Within HSE06+D3, triclinic C4H5IN2O (space group P-1, triclinic) (-1.5% biaxial strain in the (010) plane) is found to have a calculated minimum direct band gap of 4.979 eV, an elastic strain energy of 0.693 meV atom⁻¹ and a mean in-plane stress σ_∥ (positive = tensile) of -0.379 GPa.
Within r2SCAN, rhombohedral Y4As3 (space group R-3m, rhombohedral) (at 4 GPa) is found to have a cell volume per atom of 25 Å3/atom.
Within GAM, monoclinic Cu3ScAl2Se6 (space group C2, monoclinic) (remark: doubtful: it includes the strain energy of another functional's geometry) is found to have an E_form of -0.3 eV/atom.
orthorhombic NaAg3ZrSe2S2 (space group Cmm2, orthorhombic) was studied in PBEsol, where its cell volume per atom equals 25 Å3/atom.
hexagonal ZrNbC2 (space group P-6m2, hexagonal) (at 5 GPa) was studied in r2SCAN, where its cell volume per atom equals 12 Å3/atom.
Within MACE-MPA-0 (machine-learned potential), cubic cobalt (space group P4_132, cubic) (-3.6% biaxial strain in the (001) plane, other dimensions held) is found to have an elastic strain energy of 45.88 meV atom⁻¹ and a mean in-plane stress σ_∥ (positive = tensile) of -20.24 GPa.
monoclinic Ge2H2Cl4 (space group P2_1/c, monoclinic) was studied in r²SCAN+D3(BJ), where its E_form equals -0.7 eV/atom.
Within PBEsol, hexagonal PbTiTeO6 (space group P-6c2, hexagonal) is found to have a B_0 of 102 GPa.
Within WC, monoclinic La2AlLuO6 (space group Pm, monoclinic) (+1% uniaxial strain along [001]) is found to have an electron effective mass of 0.54 m0.
orthorhombic Co3Rh3Pt2 (space group Pmm2, orthorhombic) was studied in SOGGA (remark: doubtful: it includes the strain energy of another functional's geometry), where its E_form equals 0.0 eV/atom.
CoPdSi (space group P4/nmm) was studied in RPA@r²SCAN, where its E_form equals -0.4 eV/atom.
Within RPA@r²SCAN, cubic Ba2IrO6 (space group Fm-3m, cubic) is found to have an E_form of -1.7 eV/atom.
Within PET-OMat-S (machine-learned potential), Ni6CuAgIn4 (space group I4/mmm) (on the lattice of Ni6CuAgAl4) is found to have a second-order elastic constant C44 of 145.4 GPa, a Poisson's ratio (Hill) of 0.403, a longitudinal sound velocity v_l (polycrystalline) of 5.813 km/s, a shear sound speed (polycrystalline) of 2.345 km/s and an elastic Debye temperature θ_D of 342.9 K.
rhombohedral MnIr2Ga4 (space group R-3m, rhombohedral) was studied in r2SCAN, where its second-order elastic constant C13 equals 93.81 GPa, its second-order elastic constant C33 equals 272.9 GPa, its second-order elastic constant C44 equals 47.55 GPa, its highest spin magnetic moment among all atomic sites equals 3.713 μ_B, its Poisson's ratio (Hill) equals 0.344 and its longitudinal sound velocity v_l (polycrystalline) equals 4.622 km/s.
Within HSE06, rhombohedral Pb4SnSe2Te3 (space group R3m, rhombohedral) is found to have a calculated band gap of 0.7 eV.
orthorhombic CoGeNi2Si4 (space group Pmm2, orthorhombic) was studied in PBEsol, where its density ρ equals 5.910 g/cm³, its ⟨d_NN⟩ equals 2.390 Å, its a-axis length equals 2.740 Å, its lattice parameter b equals 3.339 Å, its lattice constant c equals 11.10 Å and its average Ge-site bond length (10 nearest neighbors) equals 2.827 Å.